Calculated properties

compound, case, functional, remark, "lowest eigenvalue of the elastic dipole tensor in charge state -1, with the Fermi level at the VBM (positive for lattice expansion) [eV]", "intermediate principal value of the elastic dipole tensor (positive = expansive) for charge state -1, Fermi level at the VBM [eV]", "highest principal component of the elastic dipole tensor, P_max (charge state -1, Fermi level at the valence band maximum, positive for expansion of the host) [eV]"
monoclinic ZrO₂, "As substitutional on Zr, ground-state structure at each charge state q", HSE06 hybrid DFT, not checked against measurements, 3.7, 4.9, 11.0